DFT results

- Si-doped polar orthorhombic (Pca2_1) ZrO$_2$ with Si on 6.25% of the cation sites and uncompensated vacancies on 1.56% of the O sites, fully relaxed (zero stress), one Zr$_{30}$Si$_2$O$_{63}$ SQS realization, single ferroelectric domain, Voigt axes 1 ∥ long lattice vector and 3 ∥ P counted from fluorite: r²SCAN+rVV10 (remark: not checked against measurements) elastic constant C$_{11}$ 320 GPa, elastic constant C$_{22}$ 368 GPa, elastic constant C$_{33}$ 364 GPa, elastic constant C$_{23}$ 127 GPa, elastic constant C$_{13}$ 105 GPa, elastic constant C$_{12}$ 125 GPa